With r2SCAN+U shifted to the HSE06 gap, we obtain for NiAl2O4 (nickel(II) aluminate) [Imma] a long-wavelength index of refraction of 1.80, an ion-clamped dielectric constant of 3.23, a refractive index n (λ = 589 nm) of 1.82, a long-wavelength Δn of 0.008, an optical anisotropy Δn (589 nm) of 0.008 and an Abbe number (νd) of 54. In the lab, NiAl2O4 (Fd-3m) shows a refractive index of 1.875 (at 589 nm).

Calculations on Al3CuNi2Zr3 [P-62m] with r2SCAN yield a mean atoms-in-molecules (AIM) charge on Zr of 1.48 e, a mean atoms-in-molecules (AIM) charge on Ni of -2.03 e, a mean atoms-in-molecules (AIM) charge on Cu of -2.74 e and a mean atoms-in-molecules (AIM) charge on Al of 0.78 e.

With r2SCAN+U, we obtain for Fe5P4O16 [P-1] an energy above the ground-state hull of 20 meV per atom and a mass per unit volume of 3.59 g/cc.

Calculations on Cu5Ag [P4/mmm] with r2SCAN (remark: metallic, and in good metals electrons carry most of the heat) yield an electronic thermal conductivity from the Wiedemann–Franz law at 300 K of 330 W/mK, a ratio of bulk to shear moduli (K/G) of 3.36, a speed of longitudinal sound waves of 4.68 km s⁻¹, a transverse wave speed cT of 2.16 km s⁻¹, a mean sound speed of 2.43 km s⁻¹, a θ_Debye of 313 K and a glass limit of κ_lat of 0.93 W/mK.